First-principles data

formula; system; theory; remark; result
Zr + I system (two neutral atoms in free space); energies in the center-of-mass system, collision at zero impact parameter, lowest state found; scalar-relativistic MP2; "not checked against measurements; less sure, as one determinant describes the pair poorly"; "minimum internuclear distance at a collision energy of 1 eV 2.050 Å; minimum internuclear distance at a collision energy of 3 eV 1.969 Å; minimum internuclear distance at a collision energy of 100 eV 1.254 Å"
Cl + K system (two neutral atoms in free space); energies in the center-of-mass system, collision at zero impact parameter, lowest state found; scalar-relativistic Hartree-Fock; not checked against measurements; "minimum internuclear distance at a collision energy of 1000 eV 0.4542 Å; minimum internuclear distance at a collision energy of 3000 eV 0.2931 Å"
P + Pd system (two neutral atoms in free space); energies in the center-of-mass system, collision at zero impact parameter, lowest state found; scalar-relativistic r²SCAN; not checked against measurements; "minimum internuclear distance at a collision energy of 1000 eV 0.541 Å; minimum internuclear distance at a collision energy of 3000 eV 0.3696 Å"
Mn + Zn system (two neutral atoms in free space); energies in the center-of-mass system, collision at zero impact parameter, lowest state found; scalar-relativistic Hartree-Fock; not checked against measurements; "minimum internuclear distance at a collision energy of 1 eV 2.470 Å; minimum internuclear distance at a collision energy of 3 eV 2.017 Å; minimum internuclear distance at a collision energy of 10 eV 1.610 Å; minimum internuclear distance at a collision energy of 30 eV 1.291 Å; minimum internuclear distance at a collision energy of 100 eV 0.991 Å; minimum internuclear distance at a collision energy of 300 eV 0.741 Å"
Fe + Ru system (two neutral atoms in free space); energies in the center-of-mass system, collision at zero impact parameter, lowest state found; scalar-relativistic ωB97M-V; not checked against measurements; "minimum internuclear distance at a collision energy of 1 eV 1.743 Å; minimum internuclear distance at a collision energy of 3 eV 1.607 Å; minimum internuclear distance at a collision energy of 10 eV 1.409 Å; minimum internuclear distance at a collision energy of 30 eV 1.225 Å; minimum internuclear distance at a collision energy of 100 eV 1.005 Å; minimum internuclear distance at a collision energy of 300 eV 0.799 Å"
Na + Sb system (two neutral atoms in free space); energies in the center-of-mass system, collision at zero impact parameter, lowest state found; scalar-relativistic MP2; not checked against measurements; "minimum internuclear distance at a collision energy of 1000 eV 0.513 Å; minimum internuclear distance at a collision energy of 3000 eV 0.3435 Å"
an isolated pair of neutral Ar atoms; lowest electronic state found, head-on collision, by centre-of-mass energy; scalar-relativistic CCSD(T); the same calculation in r2SCAN missed its lab check on noble gases' repulsion below 80 eV; "minimum internuclear distance at a collision energy of 1 eV 2.428 Å; minimum internuclear distance at a collision energy of 3 eV 2.121 Å; minimum internuclear distance at a collision energy of 10 eV 1.754 Å; minimum internuclear distance at a collision energy of 30 eV 1.373 Å; minimum internuclear distance at a collision energy of 300 eV 0.718 Å; minimum internuclear distance at a collision energy of 1000 eV 0.4557 Å"
Ca + Os system (two neutral atoms in free space); energies in the center-of-mass system, collision at zero impact parameter, lowest state found; scalar-relativistic LDA; not checked against measurements; "minimum internuclear distance at a collision energy of 300 eV 0.840 Å; minimum internuclear distance at a collision energy of 1000 eV 0.617 Å; minimum internuclear distance at a collision energy of 3000 eV 0.439 Å"
an isolated pair of neutral P and Ti atoms; lowest electronic state found, head-on collision, by centre-of-mass energy; scalar-relativistic LDA; not checked against measurements; "minimum internuclear distance at a collision energy of 1000 eV 0.4458 Å; minimum internuclear distance at a collision energy of 3000 eV 0.2913 Å"
Be + Ga system (two neutral atoms in free space); energies in the center-of-mass system, collision at zero impact parameter, lowest state found; scalar-relativistic MP2; not checked against measurements; "minimum internuclear distance at a collision energy of 1000 eV 0.3024 Å; minimum internuclear distance at a collision energy of 3000 eV 0.1835 Å"
In + Tl system (two neutral atoms in free space); energies in the center-of-mass system, collision at zero impact parameter, lowest state found; scalar-relativistic CCSD(T); "not checked against measurements; lacks spin-orbit coupling, which matters here"; "minimum internuclear distance at a collision energy of 1 eV 2.199 Å; minimum internuclear distance at a collision energy of 3 eV 2.049 Å; minimum internuclear distance at a collision energy of 10 eV 1.814 Å; minimum internuclear distance at a collision energy of 30 eV 1.566 Å; minimum internuclear distance at a collision energy of 100 eV 1.287 Å"
Si + Ag system (two neutral atoms in free space); energies in the center-of-mass system, collision at zero impact parameter, lowest state found; scalar-relativistic MP2; not checked against measurements; "minimum internuclear distance at a collision energy of 1 eV 1.760 Å; minimum internuclear distance at a collision energy of 3 eV 1.662 Å; minimum internuclear distance at a collision energy of 10 eV 1.476 Å; minimum internuclear distance at a collision energy of 30 eV 1.254 Å; minimum internuclear distance at a collision energy of 100 eV 1.003 Å; minimum internuclear distance at a collision energy of 1000 eV 0.535 Å"
Li + Ba system (two neutral atoms in free space); energies in the center-of-mass system, collision at zero impact parameter, lowest state found; scalar-relativistic PBE0; not checked against measurements; "minimum internuclear distance at a collision energy of 1 eV 2.314 Å; minimum internuclear distance at a collision energy of 3 eV 1.839 Å; minimum internuclear distance at a collision energy of 10 eV 1.456 Å; minimum internuclear distance at a collision energy of 30 eV 1.133 Å; minimum internuclear distance at a collision energy of 100 eV 0.797 Å; minimum internuclear distance at a collision energy of 300 eV 0.558 Å"
single gas-phase pair of neutral Kr atoms; energies in the center-of-mass system, collision at zero impact parameter, lowest state found; scalar-relativistic LDA; the same calculation in r2SCAN missed its lab check on noble gases' repulsion below 80 eV; "minimum internuclear distance at a collision energy of 1000 eV 0.623 Å; minimum internuclear distance at a collision energy of 3000 eV 0.4383 Å"
F + Rh system (two neutral atoms in free space); energies in the center-of-mass system, collision at zero impact parameter, lowest state found; scalar-relativistic r²SCAN; not checked against measurements; "minimum internuclear distance at a collision energy of 1 eV 1.434 Å; minimum internuclear distance at a collision energy of 3 eV 1.381 Å; minimum internuclear distance at a collision energy of 10 eV 1.260 Å; minimum internuclear distance at a collision energy of 30 eV 1.092 Å; minimum internuclear distance at a collision energy of 100 eV 0.864 Å; minimum internuclear distance at a collision energy of 300 eV 0.661 Å"
Te + Hf system (two neutral atoms in free space); energies in the center-of-mass system, collision at zero impact parameter, lowest state found; scalar-relativistic Hartree-Fock; not checked against measurements; "minimum internuclear distance at a collision energy of 300 eV 0.996 Å; minimum internuclear distance at a collision energy of 1000 eV 0.742 Å; minimum internuclear distance at a collision energy of 3000 eV 0.546 Å"